Computed values

* the reaction CH3NH2* → CH3NH* + H* on Al/Cu-terminated η2-CuAl(001) (axes b < c < a): harmonic transition-state theory on rev-vdW-DF2 (remark: this method missed its lab check on barriers) log10 of the forward rate constant in s⁻¹ (200 °C) 4.6, log10 of the forward rate constant in s⁻¹ (300 °C) 6.1, log10 of the forward rate constant in s⁻¹ (400 °C) 7.1, log10 of the backward rate constant in s⁻¹ (300 °C, per site at unit coverages) 3.4, log10 of the reaction probability per collision from the gas (300 °C) -0.1
* the reaction Ni(EtCp)2* → Ni(EtCp)* + (EtCp)* on Al-terminated NiAl(100): harmonic transition-state theory on rev-vdW-DF2 (remark: this method missed its lab check on barriers; DFT didn't follow the whole path) log10 of the forward rate constant in s⁻¹ (200 °C) 10.3, log10 of the forward rate constant in s⁻¹ (300 °C) 10.8, log10 of the forward rate constant in s⁻¹ (400 °C) 11.1, log10 of the backward rate constant in s⁻¹ (300 °C, per site at unit coverages) -20.8, log10 of the reaction probability per collision from the gas (300 °C) 0.0
* Si2H6(ads) → SiH3SiH2(ads) + H(ads) on Me-amd-precovered (3.2 nm⁻²) Co/Si-terminated CoSi(100), 1.56 nm² cell, Me-amd: N,N'-dimethylacetamidinate: harmonic transition-state theory on r²SCAN+rVV10//rev-vdW-DF2 (remark: the same calculation in rev-vdW-DF2 missed its lab check on clean surfaces' barriers; it may split as it lands; the layer has a lower arrangement that the search missed; the slab's lower magnetic state isn't used) log10 of the forward rate constant in s⁻¹ (200 °C) 12.4, log10 of the forward rate constant in s⁻¹ (300 °C) 12.5, log10 of the forward rate constant in s⁻¹ (400 °C) 12.7
* NH3* + O* -> NH2* + OH* on Pt (111): harmonic transition-state theory on rev-vdW-DF2 (remark: this method missed its lab check on barriers; the saddle is mainly another motion than the bond's breaking) log10 of the forward rate constant in s⁻¹ (200 °C, per site at unit coverages) -5.7, log10 of the forward rate constant in s⁻¹ (300 °C, per site at unit coverages) -2.3, log10 of the forward rate constant in s⁻¹ (400 °C, per site at unit coverages) 0.0, log10 of the backward rate constant in s⁻¹ (300 °C, per site at unit coverages) 3.7
* *Al(CH3)3 decomposition to *Al(CH3)2 + *CH3 over the Al-terminated (100) facet of RuAl already covered by 5.6 Cl adatoms per nm², 1.07 nm² cell: harmonic transition-state theory on rev-vdW-DF2 (remark: this method missed its lab check on clean surfaces' barriers; the search may have missed a lower arrangement of the layer) log10 of the forward rate constant in s⁻¹ (200 °C) 8.5, log10 of the forward rate constant in s⁻¹ (300 °C) 9.5, log10 of the forward rate constant in s⁻¹ (400 °C) 10.2, log10 of the backward rate constant in s⁻¹ (300 °C, per site at unit coverages) 6.8, log10 of the reaction probability per collision from the gas (300 °C, if the layer doesn't block it) 0.0
* reaction H2* → 2 H* on Al-terminated γ-TiAl(110) precovered with 8.8 H per nm², 1.37 nm² cell: harmonic transition-state theory on rev-vdW-DF2 (remark: this method missed its lab check on clean surfaces' barriers) log10 of the forward rate constant in s⁻¹ (200 °C) 1.9, log10 of the forward rate constant in s⁻¹ (300 °C) 3.2, log10 of the forward rate constant in s⁻¹ (400 °C) 4.2, log10 of the backward rate constant in s⁻¹ (300 °C, per site at unit coverages) 3.6, log10 of the reaction probability per collision from the gas (300 °C, if the layer doesn't block it) -8.6
* reaction Ir(cod)(Cp)* + O* → Ir(cyclo[CCHCHCHCH])(cod)* + OH* on Ir(211), cod: 1,5-cyclooctadiene: harmonic transition-state theory on rev-vdW-DF2 (remark: this method missed its lab check on barriers; an adsorbate's ring lies on the surface, and has nearly left its metal; the barrier may be far too high, as the path may not begin at the reactant's lowest pose) log10 of the forward rate constant in s⁻¹ (200 °C, per site at unit coverages) -2.0, log10 of the forward rate constant in s⁻¹ (300 °C, per site at unit coverages) 0.6, log10 of the forward rate constant in s⁻¹ (400 °C, per site at unit coverages) 2.4, log10 of the backward rate constant in s⁻¹ (300 °C, per site at unit coverages) -10.7
* HCOOH* → HCO* + OH* on C6H6/Mo(321) (C6H6 precoverage = 1.2 nm⁻²), 1.67 nm² cell: harmonic transition-state theory on r²SCAN+rVV10//rev-vdW-DF2 (remark: the same calculation in rev-vdW-DF2 missed its lab check on clean surfaces' barriers) log10 of the forward rate constant in s⁻¹ (200 °C) 10.3, log10 of the forward rate constant in s⁻¹ (300 °C) 10.8, log10 of the forward rate constant in s⁻¹ (400 °C) 11.1, log10 of the backward rate constant in s⁻¹ (300 °C, per site at unit coverages) -5.9
* elementary step *CH3N(CH3)CHC(CH2)O → *CH3N(CH2)CHC(CH2)O + *H on the Ni/Si-terminated (010) facet of NiSi in the cell setting with b < a < c: harmonic transition-state theory on optB88-vdW//rev-vdW-DF2 (remark: the same calculation in rev-vdW-DF2 missed its lab check on barriers) log10 of the forward rate constant in s⁻¹ (200 °C) 2.0, log10 of the forward rate constant in s⁻¹ (300 °C) 4.0, log10 of the forward rate constant in s⁻¹ (400 °C) 5.5, log10 of the backward rate constant in s⁻¹ (300 °C, per site at unit coverages) -0.2
* reaction HCHO* → CH2* + O* on Ru(0001) precovered with 1.3 hfac per nm², 1.59 nm² cell, hfac: hexafluoroacetylacetonate: harmonic transition-state theory on rev-vdW-DF2 (remark: this method missed its lab check on clean surfaces' barriers) log10 of the forward rate constant in s⁻¹ (200 °C) 4.7, log10 of the forward rate constant in s⁻¹ (300 °C) 6.2, log10 of the forward rate constant in s⁻¹ (400 °C) 7.3, log10 of the backward rate constant in s⁻¹ (300 °C, per site at unit coverages) -5.6
* the reaction Al(N(CH3)2)3* → Al(N(CH3)2)2* + N(CH3)2* on Al-terminated θ-CuAl2(001) precovered with 21.9 Cu per nm², 1.83 nm² cell: harmonic transition-state theory on r²SCAN+rVV10//rev-vdW-DF2 (remark: the same calculation in rev-vdW-DF2 missed its lab check on clean surfaces' barriers; the surface itself rearranges; the layer has a lower arrangement that the search missed; the layer rearranges into a lower form than its reference; the layer is metastable; may be too fast, as any rise to the separated fragments isn't counted) log10 of the forward rate constant in s⁻¹ (200 °C) 6.0, log10 of the forward rate constant in s⁻¹ (300 °C) 7.2, log10 of the forward rate constant in s⁻¹ (400 °C) 8.1
* the reaction Ti(C6H6)2* → Ti(C6H6)* + C6H6* on Si/Ti-terminated Ti5Si3(0001): harmonic transition-state theory on optB88-vdW//rev-vdW-DF2 (remark: the same calculation in rev-vdW-DF2 missed its lab check on barriers) log10 of the forward rate constant in s⁻¹ (200 °C) 5.9, log10 of the forward rate constant in s⁻¹ (300 °C) 7.2, log10 of the forward rate constant in s⁻¹ (400 °C) 8.1, log10 of the reaction probability per collision from the gas (300 °C) 0.0
* reaction PtF6* → PtF5* + F* on Si-terminated PtSi(011) (axes b < a < c) precovered with 3.8 CH3 per nm², 1.58 nm² cell: harmonic transition-state theory on r²SCAN+rVV10//rev-vdW-DF2 (remark: the same calculation in rev-vdW-DF2 missed its lab check on clean surfaces' barriers; an adsorbed state may be short-lived; it may split as it lands; no saddle, as the path falls straight to the products; may be too fast, as any rise to the separated fragments isn't counted; further bonds break past the saddle) log10 of the forward rate constant in s⁻¹ (200 °C) 13.0, log10 of the forward rate constant in s⁻¹ (300 °C) 13.1, log10 of the forward rate constant in s⁻¹ (400 °C) 13.1
* SiClI(ads) → SiCl(ads) + I(ads) on tetragonal MoSi2(110) (Mo/Si termination): harmonic transition-state theory on optB88-vdW//rev-vdW-DF2 (remark: the same calculation in rev-vdW-DF2 missed its lab check on barriers; no saddle, as the path falls straight to the products) log10 of the forward rate constant in s⁻¹ (200 °C) 11.0, log10 of the forward rate constant in s⁻¹ (300 °C) 11.3, log10 of the forward rate constant in s⁻¹ (400 °C) 11.5, log10 of the backward rate constant in s⁻¹ (300 °C, per site at unit coverages) 10.0
* dissociation of SiH3Cl* into SiH3* and Cl* on the Si-terminated HfSi(210) surface (lattice parameters b < c < a): harmonic transition-state theory on optB88-vdW//rev-vdW-DF2 (remark: the same calculation in rev-vdW-DF2 missed its lab check on barriers; it probably has a faster way to split) log10 of the forward rate constant in s⁻¹ (200 °C) 12.5, log10 of the forward rate constant in s⁻¹ (300 °C) 12.6, log10 of the forward rate constant in s⁻¹ (400 °C) 12.6, log10 of the backward rate constant in s⁻¹ (300 °C, per site at unit coverages) 7.9, log10 of the reaction probability per collision from the gas (300 °C) 0.0
* Rh(CH2CHCH2)3* + O* -> Rh(CH2CHCH2)2(CH2CHCH)* + OH* on Rh (111): harmonic transition-state theory on r²SCAN+rVV10//rev-vdW-DF2 (remark: the same calculation in rev-vdW-DF2 missed its lab check on barriers; a lower path, on which other bonds change too, may exist; the barrier may be far too high, as the path may not begin at the reactant's lowest pose; the slab's lower magnetic state isn't used) log10 of the forward rate constant in s⁻¹ (200 °C, per site at unit coverages) -1.5, log10 of the forward rate constant in s⁻¹ (300 °C, per site at unit coverages) 1.2, log10 of the forward rate constant in s⁻¹ (400 °C, per site at unit coverages) 3.0
* the reaction SiH2Cl2* → SiHCl2* + H* on Si-terminated TaSi2(10-12) precovered with 11.8 Si per nm², 1.53 nm² cell: harmonic transition-state theory on rev-vdW-DF2 (remark: this method missed its lab check on clean surfaces' barriers) log10 of the forward rate constant in s⁻¹ (200 °C) 5.2, log10 of the forward rate constant in s⁻¹ (300 °C) 6.4, log10 of the forward rate constant in s⁻¹ (400 °C) 7.3, log10 of the backward rate constant in s⁻¹ (300 °C, per site at unit coverages) -2.2, log10 of the reaction probability per collision from the gas (300 °C) -5.5
* surface reaction Si2H6* → SiH3SiH2* + H* on silicon-terminated tetragonal WSi2(112) precovered with 9.6 CO/nm², 1.24 nm² cell: harmonic transition-state theory on RPBE//rev-vdW-DF2 (remark: the surface itself rearranges; the layer rearranges into a lower form than its reference; an adsorbed state may be short-lived; the layer has a lower arrangement that the search missed; counts from the reactant's rearranged layer; the search may have missed a lower arrangement of the layer; may include a further rebuilding of the surface; the layer is metastable; the reactant is unbound in this method, so this means little) log10 of the forward rate constant in s⁻¹ (200 °C) -2.9, log10 of the forward rate constant in s⁻¹ (300 °C) -0.2, log10 of the forward rate constant in s⁻¹ (400 °C) 1.6
* reaction CH3* → CH2* + H* on Si-terminated Mo3Si(110) precovered with 7.4 CH3 per nm², 1.35 nm² cell: harmonic transition-state theory on rev-vdW-DF2 (remark: this method missed its lab check on clean surfaces' barriers; the layer has a lower arrangement that the search missed; the barrier may be too high, as the path starts above the reactants' lowest state) log10 of the forward rate constant in s⁻¹ (200 °C) 3.3, log10 of the forward rate constant in s⁻¹ (300 °C) 5.0, log10 of the forward rate constant in s⁻¹ (400 °C) 6.2
* the reaction Ti(CH3)Cl3* → Ti(CH3)Cl2* + Cl* on Si-terminated C54-TiSi2(111) precovered with 17.6 H per nm², 1.36 nm² cell: harmonic transition-state theory on RPBE//rev-vdW-DF2 (remark: the surface itself rearranges; the layer rearranges into a higher form than its reference, and a lower one may exist; it may split as it lands; the layer has a lower arrangement that the search missed; the barrier may be far too high, as the path may not begin at the reactant's lowest pose; the saddle has no imaginary mode on a rigid slab; the search may have missed a lower arrangement of the layer; may include a further rebuilding of the surface; may be too fast, as any rise to the separated fragments isn't counted; the reactant is unbound in this method, so this means little) log10 of the forward rate constant in s⁻¹ (200 °C) 12.3, log10 of the forward rate constant in s⁻¹ (300 °C) 12.7, log10 of the forward rate constant in s⁻¹ (400 °C) 12.9
* surface reaction SiH3Cl* → SiH2Cl* + H* on silicon-terminated NbSi2(10-12) precovered with 7.8 CH3/nm², 1.53 nm² cell: harmonic transition-state theory on r²SCAN+rVV10//rev-vdW-DF2 (remark: the same calculation in rev-vdW-DF2 missed its lab check on clean surfaces' barriers; the surface itself rearranges; the layer rearranges into a higher form than its reference, and a lower one may exist; may include a further rebuilding of the surface) log10 of the forward rate constant in s⁻¹ (200 °C) 12.8, log10 of the forward rate constant in s⁻¹ (300 °C) 12.9, log10 of the forward rate constant in s⁻¹ (400 °C) 13.0, log10 of the backward rate constant in s⁻¹ (300 °C, per site at unit coverages) 8.7
* splitting of surface-bound NH into adsorbed hydrogen and nitrogen atoms on Al-terminated Ni2Al3(10-11): harmonic transition-state theory on optB88-vdW//rev-vdW-DF2 (remark: the same calculation in rev-vdW-DF2 missed its lab check on barriers) log10 of the forward rate constant in s⁻¹ (200 °C) 0.0, log10 of the forward rate constant in s⁻¹ (300 °C) 2.3, log10 of the forward rate constant in s⁻¹ (400 °C) 4.0, log10 of the backward rate constant in s⁻¹ (300 °C, per site at unit coverages) -3.5
* reaction Mo(N(CH3)2)3(NH2)* + H* → Mo(N(CH3)2)2(NH2)* + HN(CH3)2* on Mo/N-terminated β-Mo2N(001): harmonic transition-state theory on optB88-vdW//rev-vdW-DF2 (remark: the same calculation in rev-vdW-DF2 missed its lab check on barriers; the saddle is only one stage's, and another may be higher; DFT didn't follow the whole path) log10 of the forward rate constant in s⁻¹ (200 °C, per site at unit coverages) -6.1, log10 of the forward rate constant in s⁻¹ (300 °C, per site at unit coverages) -2.7, log10 of the forward rate constant in s⁻¹ (400 °C, per site at unit coverages) -0.4, log10 of the backward rate constant in s⁻¹ (300 °C, per site at unit coverages) -3.8
* reaction Co(EtCp)2* → Co(cyclo[C(CHCH3)CHCHCHCH])(EtCp)* + H* on Si-terminated CoSi2(111) precovered with 4.0 CH3 per nm², 1.49 nm² cell: harmonic transition-state theory on optB88-vdW//rev-vdW-DF2 (remark: the same calculation in rev-vdW-DF2 missed its lab check on clean surfaces' barriers; includes a transfer of charge that depends on the cell, and is probably overstated; may be too fast, as any rise to the separated fragments isn't counted) log10 of the forward rate constant in s⁻¹ (200 °C) 2.3, log10 of the forward rate constant in s⁻¹ (300 °C) 4.2, log10 of the forward rate constant in s⁻¹ (400 °C) 5.5
* the reaction N(CH3)2* → CH3NCH2* + H* on Si-terminated MnP-type RhSi(011) (axes b < a < c) precovered with 12.6 Si per nm², 1.58 nm² cell: harmonic transition-state theory on RPBE//rev-vdW-DF2 (remark: the surface itself rearranges; the search may have missed a lower arrangement of the layer; the barrier may be too low, as DFT didn't follow the whole path) log10 of the forward rate constant in s⁻¹ (200 °C) 6.3, log10 of the forward rate constant in s⁻¹ (300 °C) 7.6, log10 of the forward rate constant in s⁻¹ (400 °C) 8.5, log10 of the backward rate constant in s⁻¹ (300 °C, per site at unit coverages) 7.5